Simulation summary

Cd–Ba pair (neutral atoms, isolated), Cd → Ba (at rest), vs. E_lab, classical scattering on the repulsive part of V(r), lowest state found
functional: scalar-relativistic r2SCAN
remark: not checked against measurements
Sn(E = 182 eV): 510 eV Å²
Sn(E = 546 eV): 978 eV Å²
Sn(E = 1819 eV): 1870 eV Å²
Sn(E = 5456 eV): 3010 eV Å²

one F atom replacing one O atom in a-InGaZnO4 cooled at a rate of 270 K ps⁻¹, substituting for O that had Zn neighbors at 1.89, 1.95 and 2.10 Å and one In at 2.17 Å, Fermi energy at the conduction band edge, with respect to ½F2 and ½O2
functional: r2SCAN
remark: a learned potential made the glass; not checked against measurements; one site in one model
formation energy in charge state +1: -0.72 eV

Pb:HfO2 in the antipolar Pbca phase, 9.38 cation% Pb, with compensating V_O on 4.69% of O sites, cell and ions relaxed to zero stress, single Hf29Pb3O61 SQS cell
functional: r2SCAN+rVV10
effective coordination number of Pb: 5.7
average bond distance of Pb to its bonded neighbors: 2.440 Å
effective coordination number of Hf: 6.4
average bond distance of Hf to its bonded neighbors: 2.119 Å
effective coordination number of O: 3.2
average bond distance of O to its bonded neighbors: 2.124 Å

Si on the Ni site at the Σ3 (111)[1-10] symmetric tilt grain boundary of CsCl-type NiAl, boundary loaded with 1.76 solute atoms per nm²
functional: PBEsol + Landauer transport
remark: the same calculation in r2SCAN missed its lab check on pure metals' clean boundaries; may not be converged
additional specific resistance due to the solute: 0.144 fΩ m²
resistance-area product: 0.823 fΩ m²
mean reflection coefficient for electrons: 47.2 %
Landauer conductance divided by cross-sectional area: 0.5728 ×10¹⁵ S/m²

the gas-phase reaction HCl + Si(NH2)3 → H + SiCl(NH2)3, second reactant: a molecular model of a K centre, which is a threefold Si with an unpaired electron; surface modeled: silicon nitride
functional: PBE0-D3(BJ)//ωB97X-D3(BJ)
remark: not checked against measurements
enthalpy of reaction at 298 K: -67.0 kJ mol⁻¹

gas-phase dissociative electron attachment e⁻ + Co(OMe)2 → Co(OMe) + OCH3⁻
functional: CCSD(T)//ωB97X-D3(BJ)
remark: not checked against measurements; a ground state's spin is unsure
0 K thermochemical threshold energy: 2.61 eV

reaction RhCl(PF3)2(g) → Rh(s) + 2 PF3(g) + 1/2 Cl2(g)
functional: ωB97M(2) with measured sublimation enthalpies
remark: the same calculation in ωB97M-V missed its lab check
change in enthalpy on reaction, ΔH, at 298 K: 0.79 eV

Na–Rb pair (neutral atoms, isolated), lowest-lying state found, unrestricted orbitals
functional: scalar-relativistic MP2
remark: unlike r2SCAN's
net number of unpaired electrons at 0.3 Å: 2
net number of unpaired electrons at 0.35 Å: 2
net number of unpaired electrons at 0.4 Å: 2
net number of unpaired electrons at 0.45 Å: 2
net number of unpaired electrons at 0.5 Å: 2
net number of unpaired electrons at 0.6 Å: 2

Si(111) with one H on each top Si atom, etch step I(g) → I (on the site's own Ge), with the surface's Ge-I parted (the first reaction of I• near the Ge-Si back bond of (*Si)GeI3), 1.15 nm^2 surface supercell
functional: transition-state theory on r2SCAN+rVV10
remark: this method missed its lab check on barriers; a barrierless path may exist; another bond may react more easily; semilocal DFT tends to lower or remove radicals' barriers; without the halogen atom's spin-orbit coupling
log10 of the rate per empty site in s⁻¹ for gas-phase reactant at 1 Torr crossing the barrier at 250 °C: 1.5
log10 of the rate per empty site in s⁻¹ for gas-phase reactant at 1 Torr crossing the barrier at 600 °C: 2.5

In-Ga-Zn oxide (amorphous, 5:1:3 metal atomic ratio), In atom (bonded to 5 O at 2.12 to 2.22 Å), quenched structure 4, no defects
functional: r2SCAN with semicore states
remark: such values missed their lab check, which had only other elements; a learned potential made the glass
¹¹⁵In quadrupolar coupling constant C_Q: -190 MHz

Ga2O3 in the amorphous phase, O atom (bonded to 3 Ga at 1.86 to 1.92 Å) (the higher in coupling of 2 such), quenched structure 3, no defects
functional: LAK on r2SCAN geometries
remark: such values missed their lab check; a learned potential made the glass
¹⁷O quadrupolar coupling constant C_Q: 4.93 MHz

Pd [Fm-3m], Cd solute atom at the (111) surface, Cd adatom attached to the close-packed B-type step (triangular microfacet) of unreconstructed vicinal (332), terrace width 12.7 Å, one Cd per 8.2 Å of step
functional: PBEsol
remark: converged only to about 0.04 eV
ΔΦ relative to the clean surface: -0.17 eV

hydroxylated monoclinic HfO2(-111), with 2.3 terminal OH and 2.3 bridging OH per nm², intact adsorbed SiMe2(NMe2)2, coverage 0.76 per nm²
functional: r2SCAN on r2SCAN+rVV10 geometries
ΔE_vac relative to the adsorbate-free surface: -0.77 eV

a-Si3N4 surface bearing 4.3 NH2 groups and 4.3 NH groups per nm², tricarbonyl(cycloheptatriene)molybdenum adsorbed on a full inhibitor layer of acetylacetone (enol) (bound by Hacac + NH2* → C5H7O2* + NH3; 3.4 per nm²), simulation cell cross-section 1.16 nm²
functional: transition-state theory on rev-vdW-DF2//r2SCAN+rVV10
remark: not checked against measurements; one patch of a glass that a learned potential made; the slab has a lower form; with estimated vibrations
common logarithm of k_des in s⁻¹ for the molecularly adsorbed species leaving intact at 150 °C: 12.4

gas-phase silylation reaction SiCl(CH3)3 + Si2H6 → CH3Si(CH3)2SiH3 + SiH3Cl
functional: ωB97X-D3(BJ)
Si-Si distance (new bond in the first product): 2.33 Å
Si-Si Mayer bond order (new bond in the first product): 0.93
Hirshfeld charge of the reaction-site Si atom in the first product: 0.29 e
Si-Cl distance (new bond, second product): 2.05 Å
Mayer bond order (MBO) of the newly formed Si–Cl bond in the second product: 1.13
Hirshfeld atomic charge of Si in the second reaction product: 0.34 e

C [Fd-3m], interstitial C next to interstitial H, charge -1, Cs symmetry
functional: HSE06 at r2SCAN's lattice
length of the defect's C-H bond: 1.014 Å

MgO [Fm-3m], B on Mg's site next to F on O's site, charge +1, Cs symmetry
functional: HSE06 at r2SCAN's lattice
interatomic distance d_B–O from the defect B, averaged over 3 adjacent O atoms: 1.528 Å
shortest F–Mg bond length at the defect: 1.998 Å

AlN(10-10) with every surface Al capped by one NH2 and every surface N by one H, reaction N-AlMe2* + N → N-AlMe(CH2)* + NH (hydrogen abstraction by a radical; following N-H* + AlMe3 → N-AlMe2* + CH4; the grafted Al is bonded to one N and one NH2 of the surface), slab area 0.93 nm² per cell
functional: r2SCAN+rVV10
energy of the slab's highest occupied state with respect to vacuum prior to reaction: -5.53 eV
slab LUMO energy relative to vacuum before the reaction step: -1.35 eV
change in the slab's outward dipole per supercell on going from the initial surface to the saddle point: -0.19 e Å

a-SiCN:H with 21 at.% H (modeled as Si46N32C26H28), reaction Si-C + H2O → Si-OH + H-C of one molecule with one Si-C bond, at one 1.92 Å bond picked as typical, with the attacked Si bonded to 1 H, 1 N and 2 C, and the leaving C to 4 Si at angles of 97°, 111° and 119° to the bond
functional: r2SCAN on r2SCAN+rVV10 geometries
remark: barely checked against measurements; the glass is a bond-switching model; this glass's gap and easiest reactions may be those of defects; probably about 0.2 eV too low, to judge by coupled cluster on molecules
transition-state energy relative to the gas-phase molecule and pristine glass: 1.31 eV
transition-state energy above the molecule's lowest state beside the bond: 1.62 eV

gas-phase reaction SnMe3Ph → SnMe3 + Ph
functional: r2SCAN-D4//PBE0-D3(BJ)
remark: not checked against measurements
bond dissociation enthalpy at 298 K: 300.8 kJ mol⁻¹

Si2N2O [Cmc2_1], V_N center, charge -2, spin 1/2, about C1 symmetry, nucleus: Si with 1 O at 1.72 Å, 2 N at 1.88 to 1.98 Å and 2 Si at 2.36 to 2.37 Å, with the most spin
functional: r2SCAN on HSE06 geometries
remark: the isotropic part lacks core polarization
²⁹Si isotropic hf coupling (Axx + Ayy + Azz)/3: -416 MHz
silicon-29 dipolar hyperfine coupling constant (A∥ − A_iso)/2: -24.5 MHz

[Ge(OH)3]⁻ dissolved in water, singlet trigonal-pyramidal species
functional: B3LYP-D4/C-PCM with no outer waters
bond length r(O-H) at the H bearing the most positive charge: 0.969 Å
zero-point vibrational energy (ZPVE): 98.7 kJ mol⁻¹
harmonic Ge–ligand symmetric stretching frequency: 517 cm^-1
coordination number of the Ge center: 3

aqueous oxidation of the Si-Si bond of Si(OSiH3)2(SiH3)-SiH3 (a cluster model of silicon under its native oxide) by H2O2, multistep oxidation in 1 M etchant with 3 extra explicit solvent waters
functional: ωB97M-V/SMD//B3LYP-D4
remark: this method missed its lab check; in ωB97M-V/SMD it lies below a neighboring minimum, so is no barrier from that side
ΔG‡(TS1) vs. separated reactants (Si–O formation + H transfer, 25 °C): 66.7 kJ mol⁻¹

wurtzite AlN co-doped with Zn (8.33% of cation sites) and V (4.17% of cation sites), zero stress, one Al42Zn4V2N48 SQS supercell, best unconstrained minimum-energy path found for switching 48 f.u.
functional: PBEsol
remark: not checked against measurements
ferroelectric switching barrier: 85.3 meV per formula unit